DFT results

- monoclinic PbSn4Se5S (space group No. 12): PET-MAD-S 1.6 (machine-learned potential) transverse elastic wave velocity in the polycrystal 1.828 km s⁻¹, elastic Debye temperature θ_D 200.7 K
- orthorhombic GaAl3Pt2Rh4Ir2Mn4 (space group No. 42): DFT-HSE06 (remark: doubtful: it includes the strain energy of another functional's geometry) ΔH_f -0.93 eV per atom